DFT results

harmonic transition-state theory on rev-vdW-DF2 gives the reaction SiH$_{4}$* + F* → SiH$_{3}$* + HF* on Ru/Si-terminated CsCl-type RuSi(110) (remark: this method missed its lab check on barriers) a log10 of the forward rate constant in site⁻¹ s⁻¹ at 200 °C and unit coverages of 0.5, a log10 of the forward rate constant in site⁻¹ s⁻¹ at 300 °C and unit coverages of 2.7, a log10 of the forward rate constant in site⁻¹ s⁻¹ at 400 °C and unit coverages of 4.3 and a log10 of the reverse rate constant in s⁻¹ at 300 °C, per site at unit coverages of 8.5.
rev-vdW-DF2 gives surface-bound (CH$_{3}$)$_{3}$CN on the (110) facet of tungsten (surface cell area 1.78 nm²) (remark: the surface itself rearranges; a forced packing, past saturation) a Φ(θ = 4.5 nm⁻²) of 3.18 eV, a mean Bader charge per adsorbate at 4.5 per nm² of -0.94 e, a Φ(θ = 5.1 nm⁻²) of 3.10 eV and a mean Bader charge per adsorbate at 5.1 per nm² of -0.92 e.